DFT results

With PBE, we obtain for Nb2AsP(010) surface (space group Imm2, orthorhombic) (6.9 Å thick film) a work function of 4.6 eV.
With LDA, we obtain for the (010) surface of YTaO4 (space group P2/c) (16.1 Å film) an ionization potential of 7.9 eV.
Calculations on Pt3Au2Ag(010) surface (space group Amm2, orthorhombic) (4.2 Å thick film) with PBEsol yield a surface energy of 1.8 J/m2.
With LDA, we obtain for Ga3Al2As5(100) surface (space group Imm2, orthorhombic) (6.1 Å thick film) a calculated smallest direct gap of 0.597 eV. As measured, Al0.40Ga0.60As (alloy, F-43m) has a band gap of 1.92 eV (film, 296 K, band-edge photoluminescence peak energy, composition by AES).
Calculations on the (100) face of argutite (germanium oxide) (13.3 Å thick film) with PBEsol yield an electron affinity of 6.3 eV.
With RPBE+D3, we obtain for a P-for-O substitution (site 2 of 6) in MgCdZn6O8 (space group Cm, monoclinic) (site fraction 1/16) (remark: doubtful: it includes the strain energy of another functional's geometry) a substitution energy of 4.1 eV.
Calculations on an isolated sheet of indium(II) telluride (InTe) (space group P63/mmc, hexagonal) (1-layer) with MACE-MPA-0+D3(BJ) (machine-learned potential) yield a cleavage energy of 0.3 J/m2.
With RPBE, we obtain for B1 yttrium monobismuthide(001) surface (9.5 Å thick film) a density of states within about 0.2 eV of the Fermi level of 0.126 states/eV per atom.
Calculations on Y2Ni2Al(100) surface (space group Immm, orthorhombic) (8.3 Å thick film) with AM05 yield a work function of 3.1 eV.
With vdW-DF-cx, we obtain for Al3InN4(010) surface (space group Cm, monoclinic) (4.8 Å thick film) (remark: doubtful: it includes the strain energy of another functional's geometry) a surface energy of 2.4 J/m2.
Calculations on B1 aluminium nitride(001) surface (4.0 Å thick film) with HSE06@PBE yield an ionization potential of 5.8 eV. In the lab, AlN (P63mc) shows an ionisation energy of 9.5 eV (air-exposed epitaxial film, unchanged after sputter and anneal, synchrotron ARUPS).
With LDA, we obtain for a W-for-Na substitution in Na2Au (space group I4/mcm, tetragonal) (site fraction 1/16) a substitution energy of 4.2 eV.
With PBE0@PBE, we obtain for a sheet of r-BN (space group R3m) (3 layers) (remark: doubtful) an ionization potential of 6.8 eV.
Calculations on P substituting for S in WS2 (space group P63/mmc) (1 in 16) with r²SCAN+D3(BJ) (remark: doubtful: it includes the strain energy of another functional's geometry) yield a substitution energy of 1.9 eV.
Calculations on Se substituting for N (site 4 of 6) in HfZr4TiN6 (space group Cm) (16.7% Se) with AM05 yield a density of states within about 0.4 eV of the Fermi level of 0.387 states/eV per atom.
Calculations on Zr4CN3(010) surface (space group C2/m, monoclinic) (6.4 Å thick film) with PBE yield a density of states within about 0.2 eV of the Fermi level of 0.646 states/eV per atom.
Calculations on the (110) face of tantalum(V) oxide (Ta2O5) (space group Cmmm, orthorhombic) (3.7 Å thick film) with SevenNet-l3i5+D3(BJ) (machine-learned potential) yield a surface energy of 0.7 J/m2.
Calculations on an isolated sheet of BiMoN3 (space group P4mm, tetragonal) (2 monolayers) with rev-vdW-DF2 (remark: doubtful) yield a work function of 8.7 eV.
With r2SCAN, we obtain for GeSi4C(010) surface (space group Imm2, orthorhombic) (5.5 Å thick film) a work function of 4.9 eV.
Calculations on a vanadium-for-Ge substitution in KAlGeO4 (space group P31c, trigonal) (site fraction 1/6) with PBEsol yield a lattice constant a of 5.260 Å, a lattice constant c of 9.039 Å, a mean distance from the doped site to its 4 nearest neighbours of 1.782 Å and a change in volume per atom of 0.569 %.
Calculations on palladium monosilicide (PdSi) (space group P213, cubic) with PBEsol yield a density of states within about 0.2 eV of the Fermi level of 0.315 states/eV per atom.
Calculations on a Bi-for-Sn substitution (site 1 of 3) in SnSiC2 (space group P3m1, trigonal) (site fraction 1/9) with SevenNet-l3i5 (machine-learned potential) yield a substitution energy of 1.8 eV.
Calculations on the (001) surface of PtCu4 (space group Immm) (6.5 Å film) with PBE (remark: doubtful: it includes the strain energy of another functional's geometry) yield a surface energy of 2.1 J/m2.
Calculations on a neutral Cd vacancy in AuCd (space group R-3m, rhombohedral) (supercell size: 32 atoms, chemical potential limit: Au-rich) with WC (remark: doubtful: it includes the strain energy of another functional's geometry) yield a formation energy of 0.9 eV.
Calculations on a sheet of rhombohedral BiI3 (space group R-3) (2 layers) with LDA yield an electron affinity of 4.2 eV.
Calculations on CdZn2Te3(11-20) surface (space group P3m1, trigonal) (4.5 Å thick film) with HSE06@PBE yield an electron affinity of 3.0 eV.
With vdW-DF-C09, we obtain for BaMn2P2(101) surface (space group I4/mmm, tetragonal) (3.6 Å thick film) (remark: doubtful: it includes the strain energy of another functional's geometry) a surface energy of 1.7 J/m2.
With PBE0@PBE, we obtain for SiGeO4(100) surface (space group Cmmm, orthorhombic) (6.1 Å thick film) an ionization potential of 10.0 eV.
Calculations on Al2SbP (space group Cm, monoclinic) with MACE-MPA-0+D3(BJ) (machine-learned potential) yield a formation energy of -0.3 eV/atom.
Calculations on CdHgS2 (space group P3m1, trigonal) with PBEsol yield a lattice constant a of 4.149 Å, a lattice constant c of 6.745 Å, a density of 6.228 g/cm³, a mean distance to the nearest neighbour of 2.533 Å and a shortest distance between two atoms of 2.527 Å.
With PET-OMat-S (machine-learned potential), we obtain for CdHg2Zn5S8 (space group Pm, monoclinic) a bulk modulus of 60 GPa.
With PBE+D3(BJ), we obtain for an isolated sheet of t-barium tin tetrafluoride (2 monolayers) a hole mass (harmonic mean over directions) of 1.766 m_e.